formula	symmetry	theory	DOS near E_F (about ±0.2 eV) [states/eV per atom]
Mo2N	Pmmn	HSE06	0.272